crystal; space group; case; functional; remark; result; observed
Ti₃VRh₄; I4/mmm; -; MACE-MPA-0 (machine-learned potential); -; "shear modulus (Hill average) 53.84 GPa; Young's modulus (Hill average) 147.4 GPa; highest zone-centre vibration of the computed cell 267.2 cm⁻¹; Poisson's ratio (Hill average) 0.369; longitudinal speed of sound in a polycrystal 5.499 km/s; transverse speed of sound in a polycrystal 2.502 km/s"; -
Sc₂Se₂Te; Immm; -; PBEsol; -; "shear modulus (Hill average) 29.98 GPa; Young's modulus (Hill average) 73.67 GPa; Poisson's ratio (Hill average) 0.229; longitudinal speed of sound in a polycrystal 4.199 km/s; transverse speed of sound in a polycrystal 2.491 km/s; elastic Debye temperature 277.9 K"; -
CoTeS; -; Se atom occupying a S lattice site in a sheet, site fraction 1/12; LDA; doubtful; work function 4.58 eV; -
Ti₃Pt; Pm-3n; Lu atom occupying a Pt lattice site, site fraction 1/8; r²SCAN+SOC; -; substitution energy 4.47 eV; -
CdAs₂(001) surface; P2₁/c; 12.3 Å slab; r2SCAN; -; surface energy 0.47 J/m²; -
K₂PbSnAs₂; P3m1; neutral As-on-Sn antisite, 24-atom host supercell; r²SCAN+rVV10; doubtful: the moment doesn't fit the electron count, so bands are partly filled on this k-mesh; "net spin moment of the cell 0.556 μB; largest spin moment on one atom 0.110 μB"; -
Sc₆RhAs₂(10-10) surface; P-62m; 19.0 Å slab; r²SCAN+SOC; doubtful: it includes the strain energy of another functional's geometry; surface energy 0.91 J/m²; -
Fe₄RuCo₄Ni; Pm; -; TM; doubtful: it includes the strain energy of another functional's geometry; energy of formation 0.01 eV per atom; -
delafossite PdCoO₂; R-3m; Bi atom occupying a Co lattice site, doped with 14.3% bismuth; r2SCAN; -; density of states within about 0.4 eV of the Fermi level 0.355 states/eV per atom; -
BaNiRuGe₂; I-4m2; Mn atom occupying a Ru lattice site, site fraction 1/5; r²SCAN-L; -; density of states within about 0.4 eV of the Fermi level 0.458 states/eV per atom; -
Pt4Ag; R-3m; (10-11) surface, 7.2 Å film; r2SCAN; -; surface energy 1.80 J/m²; -
Sb2S3; P21/m; -; HSE06+D3(BJ); doubtful: it includes the strain energy of another functional's geometry; energy of formation -0.33 eV per atom; Sb2S3 (amorphous): formation enthalpy = -147 kJ/mol (298 K)
Hf₃TiS₄Se₄; -; sheet; optB88-vdW; -; ionization potential 6.01 eV; -
TaNb₁₄Mo; P4/mmm; -; r2SCAN; -; density of states within about 0.4 eV of the Fermi level 1.305 states/eV per atom; -
Na2ZnPH; P21/m; (100) surface, 12.0 Å film; HSE06; -; "distance between the film's outermost nuclei 10.56 Å; shortest distance between two atoms 1.735 Å"; -
Sc₂GaAl₂N₅; R3m; neutral vacancy on the Sc sublattice (site 2 of 2), 40-atom host supercell; PBEsol; doubtful; "net spin moment of the cell 0.406 μB; largest spin moment on one atom 0.057 μB"; -
NiC₂N₂SeS; Cm; -; HSE06; -; calculated band gap 2.30 eV; -
Sr₂FeMoO₆; I4/m; -; PBEsol+SOC; -; "density of states within about 0.2 eV of the Fermi level 0.181 states/eV per atom; largest spin moment on one atom 3.693 μB; largest orbital moment on one atom, in size 0.048 μB"; -
TiV₂Ir; P4₂/mmc; -; HSE06; -; density of states within about 0.4 eV of the Fermi level 0.574 states/eV per atom; -
Fe₅Si₃; P6₃/mcm; Cu atom occupying a Si lattice site, site fraction 1/12; MS-PBEl; doubtful: it includes the strain energy of another functional's geometry; substitution energy 1.74 eV; -
NiSeO₃; Pnma; -; LDA; not the ground state; largest spin moment on one atom 1.553 μB; ordered moment = 2.11 μB (perovskite, for Ni, 2.3 K, neutron powder diffraction)
RbTlS5; Cm; Cl substituting for S (site 3 of 3), 1 in 20; r2SCAN; -; "net spin moment of the cell 1 μB; largest spin moment on one atom 0.205 μB"; -
Mn4RhCo3; I4/mmm; (100) surface, 6.1 Å film; AM05; -; "density of states within about 0.2 eV of the Fermi level 1.556 states/eV per atom; spin polarisation near the Fermi level 11.18 %; largest spin moment on one atom 3.422 μB"; -
Rb₂CrCl₄(100) surface; I4/mmm; 5.0 Å slab; r²SCAN+rVV10; -; calculated band gap 0.73 eV; -